Q: What does HSEsol give for ZnCd2MgSe4 [No. 111]?
A: The conduction-band effective mass is 0.14 m_e.

Task: estimate the r²SCAN result for Pb4BaS5 [No. 71].
Answer: conduction-band effective mass 0.35 m_e

Task: estimate the rev-vdW-DF2 result for C12H12Cl4N2Ni [No. 2] (fixed C12H12Cl4N2Pd cell).
Answer: conduction-band effective mass 1.03 m_e

Task: estimate the rVV10 result for C6Cl2N2S4 [No. 14] (at 6 GPa).
Answer: conduction-band effective mass 0.81 m_e

Q: What does r²SCAN+rVV10 give for WSe2 [No. 187] (at 1 GPa)?
A: The conduction-band effective mass is 0.50 m_e.

Q: What does GGA-PBEsol give for ScAgSe2 [No. 156] (fixed AgAlSe2 cell)?
A: The conduction-band effective mass is 0.54 m_e.

Task: estimate the rev-vdW-DF2 result for ReVMo2Te8 [No. 44] (-2% equibiaxial strain in (010)) (remark: doubtful).
Answer: conduction-band effective mass 0.55 m_e

Task: estimate the GGA-PBEsol result for MgAl2O4 [R3m] (-1.2% uniaxial strain along [11-20]).
Answer: conduction-band effective mass 0.41 m_e

Task: estimate the GLLB-SC result for PbSb2O6 [No. 162] (at 7.5 GPa).
Answer: conduction-band effective mass 0.48 m_e

Q: What does r²SCAN+D3(BJ) give for CO2 [No. 136] (at 2 GPa)?
A: The conduction-band effective mass is 0.80 m_e.

Q: What does SG4 give for CdCaBaP2 [No. 36]?
A: The conduction-band effective mass is 0.35 m_e.

Q: What does r²SCAN+D3(BJ) give for alpha-WCl6 (at 3 GPa) (remark: doubtful)?
A: The conduction-band effective mass is 1.10 m_e.

Q: What does MS2 give for AlAuSiSe4 [No. 82]?
A: The conduction-band effective mass is 0.20 m_e.

Task: estimate the vdW-DF-cx result for Rb2LaInO4 [P2/m] (on the lattice of Rb2LaYO4).
Answer: conduction-band effective mass 0.31 m_e

Q: What does mBJ give for α-cristobalite GeO2 [P41212]?
A: The conduction-band effective mass is 0.61 m_e.

Task: estimate the HSE result for TiCu2BaS4 [No. 23] (at 4.5 GPa).
Answer: conduction-band effective mass 0.77 m_e